Formula; Symmetry; Functional; N(EF) [per eV per atom]
Ag2Ga2Bi intermetallic; #127; r2SCAN; 0.36
TiCuAuGa intermetallic; #216; r2SCAN; 0.46
Pd2Cu; I4/mmm; r2SCAN; 0.96
Y6RhS5; C2/m; r2SCAN; 0.54
Y2RuAuAl4 intermetallic; #38; r2SCAN; 0.54
Ag6Zn3Al; P21/m; r2SCAN; 0.25
Li4Si2H; #65; r2SCAN; 0.081
MgAg12Al6 intermetallic; #148; r2SCAN; 0.24